Computed values

At the MACE-MPA-0 (machine-learned potential) level, Ni3In2Au (P6/mmm) (remark: without LO-TO splitting) shows a top optical phonon of 222 cm⁻¹.